{"formula": "monoclinic hafnium(IV) oxide", "case": "C atom occupying an O lattice site, at the O site with 3 Hf neighbors (average distance 2.08 Å), spin moment 1 μB in the +3 charge state and 0 μB in the +2 charge state", "xc": "hybrid DFT (HSE06)", "remark": "it has rearranged away from the named sites; one charge is never the lowest (negative U); the spin is unsure; such energies were too low in their lab check", "vertical emission energy if radiative (electron capture at charge +3) [eV]": 1.61, "vertical photoionization energy (electron release from charge +2) [eV]": 3.92}
{"formula": "4H-carborundum", "case": "Ir interstitial defect, spin magnetic moments of 1 and 0 μB in charge states 0 and -1, respectively", "xc": "DFT (r2SCAN)", "remark": "such energies were too low in their lab check", "vertical emission energy if radiative (electron capture at charge 0) [eV]": 0.51, "vertical photoionization energy (electron release from charge -1) [eV]": 1.45, "vertical emission energy if radiative (hole capture at charge -1) [eV]": 1.16, "vertical photoionization energy (hole release from charge 0) [eV]": 2.10}
{"formula": "beta-Si3N4", "sg": "P63/m", "case": "interstitial Ir, net spin 2 μB at charge +1 and 1 μB at charge 0", "xc": "HISS", "remark": "such values missed their lab check", "vertical emission energy if radiative (electron capture at charge +1) [eV]": 1.65, "vertical photoionization energy (electron release from charge 0) [eV]": 4.43, "vertical emission energy if radiative (hole capture at charge 0) [eV]": 2.19, "vertical photoionization energy (hole release from charge +1) [eV]": 4.98}
{"formula": "indium gallium zinc oxide", "sg": "No. 10", "case": "Ag atom occupying a Ga lattice site, cation-ordered cell, M = 1 μB at charge +1, M = 0 μB at charge 0", "xc": "DD-r²SCAN", "remark": "such values missed their lab check", "vertical emission energy if radiative (electron capture at charge +1) [eV]": 2.04, "vertical photoionization energy (electron release from charge 0) [eV]": 4.07, "vertical photoionization energy (hole release from charge +1) [eV]": 2.05}
{"formula": "monoclinic zirconium(IV) oxide", "sg": "No. 14", "case": "Re atom occupying a Zr lattice site, μ_tot(q = -3) = 0 μB, μ_tot(q = -4) = 1 μB, q = -3 in a metastable atomic configuration", "xc": "hybrid DFT (HSE06)", "remark": "one charge is never the lowest (negative U); a lower electronic state was found; the host also self-traps holes; such energies were too low in their lab check", "vertical emission energy if radiative (hole capture at charge -4) [eV]": 3.20, "vertical photoionization energy (hole release from charge -3) [eV]": 5.14}
{"formula": "wurtzite GaN", "sg": "P63mc", "case": "interstitial Mo, net spin 2 μB at charge +4 and 3 μB at charge +3, in a metastable form at charge +4", "xc": "DFT (r2SCAN)", "remark": "one charge would lose its carrier to a band; such energies were too low in their lab check", "vertical emission energy if radiative (electron capture at charge +4) [eV]": 1.65, "vertical photoionization energy (hole release from charge +4) [eV]": 0.71}
{"formula": "alpha-aluminum(III) oxide", "case": "Au interstitial defect, μ_tot(q = +1) = 0 μB, μ_tot(q = 0) = 1 μB, q = +1 in a metastable atomic configuration", "xc": "HISS", "remark": "one charge is never the lowest (negative U); such values missed their lab check", "vertical emission energy if radiative (electron capture at charge +1) [eV]": 1.38, "vertical photoionization energy (electron release from charge 0) [eV]": 4.46, "vertical emission energy if radiative (hole capture at charge 0) [eV]": 4.98, "vertical photoionization energy (hole release from charge +1) [eV]": 8.06}
{"formula": "c-elemental silicon", "case": "Mg interstitial defect, spin magnetic moments of 0 and 1 μB in charge states +2 and +1, respectively", "xc": "HISS", "remark": "depends on the cell's size; such values missed their lab check", "vertical emission energy if radiative (electron capture at charge +2) [eV]": 0.25, "vertical photoionization energy (electron release from charge +1) [eV]": 0.26, "vertical emission energy if radiative (hole capture at charge +1) [eV]": 1.16, "vertical photoionization energy (hole release from charge +2) [eV]": 1.17}
{"formula": "α-quartz silicon(IV) oxide", "case": "Fe interstitial defect, spin magnetic moments of 4 and 3 μB in charge states +2 and +1, respectively", "xc": "DD-r²SCAN", "remark": "such values missed their lab check", "vertical emission energy if radiative (electron capture at charge +2) [eV]": 3.49, "vertical photoionization energy (electron release from charge +1) [eV]": 5.89, "vertical emission energy if radiative (hole capture at charge +1) [eV]": 4.69, "vertical photoionization energy (hole release from charge +2) [eV]": 7.10}
{"formula": "zinc blende Si₀.₅Ge₀.₅", "case": "B interstitial defect, ordered alloy, total magnetic moment 0 μB for q = +1 and 1 μB for q = 0, metastable configuration for q = +1", "xc": "DFT (r2SCAN)", "remark": "one charge is never the lowest (negative U); such energies were too low in their lab check", "vertical emission energy if radiative (electron capture at charge +1) [eV]": 0.32, "vertical photoionization energy (electron release from charge 0) [eV]": 0.60, "vertical emission energy if radiative (hole capture at charge 0) [eV]": 0.17, "vertical photoionization energy (hole release from charge +1) [eV]": 0.46}